Computed values

* VTeS [P2/m], AFM stacking of FM (001) layers: r²SCAN DOS within ~0.4 eV of EF 0.508 states/eV per atom, max. atomic spin moment ms 1.440 Bohr magnetons
* V2MoO8 [C2/m], at 2 GPa: SOGGA DOS within ~0.4 eV of EF 0.164 states/eV per atom
* InGa5N5As [P3m1]: HSE06 DOS within ~0.4 eV of EF 0.072 states/eV per atom
* Ru4PtCu3Al8 [Amm2]: r²SCAN DOS within ~0.4 eV of EF 0.290 states/eV per atom
* La2MnPt3As4 [P-4m2], AFM stacking of FM (110) layers: HSE06 DOS within ~0.4 eV of EF 0.260 states/eV per atom, max. atomic spin moment ms 4.222 Bohr magnetons
* Ti2Co3NiAl10 [Amm2], +1.6% uniaxial strain along [010], other dimensions held: PBEsol DOS within ~0.4 eV of EF 0.474 states/eV per atom, E_strain 2.918 meV/atom, axial stress under uniaxial loading (tensile positive) 4.114 GPa
* NbZr3SnO10 [R3m]: r²SCAN DOS within ~0.4 eV of EF 0.242 states/eV per atom
* RuPd3Ir2Si3 [Ima2]: TM DOS within ~0.4 eV of EF 0.683 states/eV per atom
* Sr3Pd3Ga2Sn [Imm2]: r2SCAN+SOC DOS within ~0.4 eV of EF 0.450 states/eV per atom
* Au6InGe [Cmmm]: MGGAC DOS within ~0.4 eV of EF 0.320 states/eV per atom
* CeSb5 [C2/m]: PBEsol DOS within ~0.4 eV of EF 1.301 states/eV per atom
* Sn3V3C4Ge2 [Pmm2]: PBEsol DOS within ~0.4 eV of EF 0.658 states/eV per atom
* Fe2Mn [C2/m]: LDA DOS within ~0.4 eV of EF 1.131 states/eV per atom, max. atomic spin moment ms 1.767 Bohr magnetons
* TaSe5 [Cmcm], +1% (100) biaxial strain: LDA DOS within ~0.4 eV of EF 0.354 states/eV per atom
* HfZr2Ni4Ge4 [Immm], uniaxially strained by -1% along [100]: HSE06 DOS within ~0.4 eV of EF 0.298 states/eV per atom, E_strain 1.120 meV/atom, axial stress under uniaxial loading (tensile positive) -2.416 GPa
* La4OsRhFe2Si8 [Cm]: r²SCAN DOS within ~0.4 eV of EF 0.465 states/eV per atom
* HfVCo2B6 [C2/m]: r²SCAN DOS within ~0.4 eV of EF 0.283 states/eV per atom
* Cd3HfRh8 [P3m1]: AM05 DOS within ~0.4 eV of EF 0.765 states/eV per atom
* Zr2TiCo3Cu6 [Fmmm], -0.8% (001) biaxial strain: GAM DOS within ~0.4 eV of EF 0.389 states/eV per atom
* Ta2Sn3S6Se4 [P3m1], at 1 GPa: OFR2 DOS within ~0.4 eV of EF 0.271 states/eV per atom
* Nb2MoAl7Co [Cm]: PBEsol DOS within ~0.4 eV of EF 0.459 states/eV per atom, G_VRH 75.92 GPa, E_VRH 193.9 GPa, νH 0.277, vL (polycrystal) 6.794 km s⁻¹, transverse sound velocity vt of the polycrystalline aggregate 3.771 km s⁻¹
* ε1-Cu3Ge [Pmmn]: WC DOS within ~0.4 eV of EF 0.272 states/eV per atom
* TiPt4S4Se6 [P3m1], +2.25% [1-100]/[0001] shear strain: rev-vdW-DF2 DOS within ~0.4 eV of EF 0.305 states/eV per atom, E_strain 0.807 meV/atom, shearing stress (τ) 0.561 GPa
* ordered Mo0.5W0.5Si2 [P4/nmm]: revTPSS DOS within ~0.4 eV of EF 0.106 states/eV per atom